Task: estimate the r²SCAN+rVV10 with HSE06 band edges result for R-3m RbSmS2(0001) on R-3m SrCN2(01-12) (remark: 4f levels left out).
Answer: Ev(RbSmS2) - Ev(SrCN2) 2.53 eV and Ec(RbSmS2) - Ec(SrCN2) 1.21 eV

Q: What does r²SCAN+rVV10 with HSE06 band edges give for orthorhombic SrCaSn (100) on a monoclinic TaON (100) substrate?
A: The Ev(SrCaSn) - Ev(TaON) is 2.47 eV and the Ec(SrCaSn) - Ec(TaON) is 0.0159 eV.

Task: estimate the r²SCAN+rVV10 with HSE06 band edges result for hexagonal TlInS2 (0001) on a cubic SrTiO3 (100) substrate.
Answer: Ev(TlInS2) - Ev(SrTiO3) 3.21 eV and Ec(TlInS2) - Ec(SrTiO3) 0.661 eV

Task: estimate the r²SCAN+rVV10 with HSE06 band edges result for Pnma YAlO3(100) on R-3 MgTiO3(10-14).
Answer: Ev(YAlO3) - Ev(MgTiO3) 0.585 eV and Ec(YAlO3) - Ec(MgTiO3) 2.67 eV

Task: estimate the r²SCAN+rVV10 with HSE06 band edges result for R-3m Ba2NF(10-14) on P-4m2 InGaAs2(001) [zincblende (100)], fit 2.
Answer: Ev(Ba2NF) - Ev(InGaAs2) -0.176 eV and Ec(Ba2NF) - Ec(InGaAs2) 1.10 eV

Q: What does r²SCAN+rVV10 with HSE06 band edges give for cubic BaO (100) on an orthorhombic AlInN2 (010) [wurtzite (10-10)] substrate, fit 2?
A: The Ev(BaO) - Ev(AlInN2) is -0.371 eV and the Ec(BaO) - Ec(AlInN2) is 0.341 eV.

Q: What does r²SCAN+rVV10 with HSE06 band edges give for Fm-3m RaF2(111) on R-3m SnSb2Te4(0001)?
A: The Ev(RaF2) - Ev(SnSb2Te4) is -4.14 eV and the Ec(RaF2) - Ec(SnSb2Te4) is 3.45 eV.

Task: estimate the r²SCAN+rVV10 with HSE06 band edges result for tetragonal RbAgO (100) on a rhombohedral CaSnO3 (0001) substrate.
Answer: Ev(RbAgO) - Ev(CaSnO3) 1.49 eV and Ec(RbAgO) - Ec(CaSnO3) -0.432 eV

Task: estimate the r²SCAN+rVV10 with HSE06 band edges result for orthorhombic LaLuO3 (100) on a cubic La2O3 (110) substrate.
Answer: Ev(LaLuO3) - Ev(La2O3) -0.501 eV and Ec(LaLuO3) - Ec(La2O3) 1.14 eV

Task: estimate the r²SCAN+rVV10 with HSE06 band edges result for orthorhombic InS (010) on an orthorhombic BaBr2 (101) substrate.
Answer: Ev(InS) - Ev(BaBr2) 0.875 eV and Ec(InS) - Ec(BaBr2) -2.43 eV

Q: What does r²SCAN+rVV10 with HSE06 band edges give for hexagonal Al5C3N (0001) on a hexagonal K3As (10-10) substrate, fit 2?
A: The Ev(Al5C3N) - Ev(K3As) is -2.03 eV and the Ec(Al5C3N) - Ec(K3As) is -0.455 eV.

Q: What does r²SCAN+rVV10 with HSE06 band edges give for R-3m Sr2NI(10-11) on Fd-3m Si(100), fit 2?
A: The Ev(Sr2NI) - Ev(Si) is -0.207 eV and the Ec(Sr2NI) - Ec(Si) is 1.48 eV.

Q: What does r²SCAN+rVV10 with HSE06 band edges give for Fm-3m KBr(100) on Fd-3m Ge(100)?
A: The Ev(KBr) - Ev(Ge) is -3.20 eV and the Ec(KBr) - Ec(Ge) is 1.65 eV.

Q: What does r²SCAN+rVV10 with HSE06 band edges give for tetragonal LiOH (001) on a tetragonal SnO (001) substrate?
A: The Ev(LiOH) - Ev(SnO) is -1.83 eV and the Ec(LiOH) - Ec(SnO) is 4.11 eV.

Q: What does r²SCAN+rVV10 with HSE06 band edges give for rhombohedral BaSnF6 (01-12) on a cubic TiCoSb (110) substrate?
A: The Ev(BaSnF6) - Ev(TiCoSb) is -5.99 eV and the Ec(BaSnF6) - Ec(TiCoSb) is 0.365 eV.

Q: What does r²SCAN+rVV10 with HSE06 band edges give for cubic KHgF3 (110) on a cubic Si (110) substrate?
A: The Ev(KHgF3) - Ev(Si) is -1.86 eV and the Ec(KHgF3) - Ec(Si) is -0.810 eV.

Q: What does r²SCAN+rVV10 with HSE06 band edges give for monoclinic Ta2O5 (100) on a tetragonal SeO2 (100) substrate?
A: The Ev(Ta2O5) - Ev(SeO2) is 0.995 eV and the Ec(Ta2O5) - Ec(SeO2) is 0.665 eV.

Q: What does r²SCAN+rVV10 with HSE06 band edges give for tetragonal AlInP2 (112) [zincblende (110)] on a tetragonal CuInS2 (110) substrate, fit 2?
A: The Ev(AlInP2) - Ev(CuInS2) is -0.00441 eV and the Ec(AlInP2) - Ec(CuInS2) is 0.994 eV.

Task: estimate the r²SCAN+rVV10 with HSE06 band edges result for cubic AlAs (110) on a cubic La2O3 (110) substrate.
Answer: Ev(AlAs) - Ev(La2O3) 2.67 eV and Ec(AlAs) - Ec(La2O3) -0.264 eV

Q: What does r²SCAN+rVV10 with HSE06 band edges give for rhombohedral TeO3 (01-12) on a tetragonal AgInS2 (101) substrate?
A: The Ev(TeO3) - Ev(AgInS2) is -2.46 eV and the Ec(TeO3) - Ec(AgInS2) is -0.766 eV.

Task: estimate the r²SCAN+rVV10 with HSE06 band edges result for SiO2 (001) [P43212] on a monoclinic ScNbO4 (110) substrate.
Answer: Ev(SiO2) - Ev(ScNbO4) -0.781 eV and Ec(SiO2) - Ec(ScNbO4) 1.67 eV

Task: estimate the r²SCAN+rVV10 with HSE06 band edges result for rhombohedral SrZrN2 (10-14) on a cubic BaSnO3 (110) substrate.
Answer: Ev(SrZrN2) - Ev(BaSnO3) 2.58 eV and Ec(SrZrN2) - Ec(BaSnO3) 1.14 eV

Q: What does r²SCAN+rVV10 with HSE06 band edges give for Cmcm La3TaO7(110) on Fd-3m Si(111), fit 2?
A: The Ev(La3TaO7) - Ev(Si) is -1.84 eV and the Ec(La3TaO7) - Ec(Si) is 1.98 eV.

Q: What does r²SCAN+rVV10 with HSE06 band edges give for monoclinic Y2SiO5 (10-1) on an orthorhombic CaH2 (001) substrate?
A: The Ev(Y2SiO5) - Ev(CaH2) is -1.62 eV and the Ec(Y2SiO5) - Ec(CaH2) is 0.811 eV.

Task: estimate the r²SCAN+rVV10 with HSE06 band edges result for orthorhombic Ag2SO4 (011) on a cubic CoCr2O4 (110) substrate.
Answer: Ev(Ag2SO4) - Ev(CoCr2O4) -0.906 eV and Ec(Ag2SO4) - Ec(CoCr2O4) -1.60 eV

Q: What does r²SCAN+rVV10 with HSE06 band edges give for P-3m1 CaMg2N2(0001) on C2/m Y2Si2O7(010)?
A: The Ev(CaMg2N2) - Ev(Y2Si2O7) is 2.90 eV and the Ec(CaMg2N2) - Ec(Y2Si2O7) is -0.410 eV.

Q: What does r²SCAN+rVV10 with HSE06 band edges give for tetragonal Sr2TiO4 (001) on a hexagonal WS2 (0001) substrate?
A: The Ev(Sr2TiO4) - Ev(WS2) is 0.0728 eV and the Ec(Sr2TiO4) - Ec(WS2) is 2.10 eV.

Task: estimate the r²SCAN+rVV10 with HSE06 band edges result for Pmn21 Cu2HgSiS4(010) on I-42d CuGaS2(101).
Answer: Ev(Cu2HgSiS4) - Ev(CuGaS2) -0.259 eV and Ec(Cu2HgSiS4) - Ec(CuGaS2) -0.802 eV

Q: What does r²SCAN+rVV10 with HSE06 band edges give for orthorhombic RuP2 (001) on a hexagonal MoTe2 (0001) substrate?
A: The Ev(RuP2) - Ev(MoTe2) is 0.0401 eV and the Ec(RuP2) - Ec(MoTe2) is -0.122 eV.

Task: estimate the r²SCAN+rVV10 with HSE06 band edges result for rhombohedral Bi2Te2S (0001) on a tetragonal BaTe2 (100) substrate.
Answer: Ev(Bi2Te2S) - Ev(BaTe2) -0.766 eV and Ec(Bi2Te2S) - Ec(BaTe2) -1.61 eV

Task: estimate the r²SCAN+rVV10 with HSE06 band edges result for cubic PbSe (100) on a tetragonal AgGaSe2 (101) substrate.
Answer: Ev(PbSe) - Ev(AgGaSe2) 0.743 eV and Ec(PbSe) - Ec(AgGaSe2) -0.334 eV

Task: estimate the r²SCAN+rVV10 with HSE06 band edges result for Pna21 CdP2(100) on Fdd2 Ag2O3(010).
Answer: Ev(CdP2) - Ev(Ag2O3) 1.38 eV and Ec(CdP2) - Ec(Ag2O3) 1.80 eV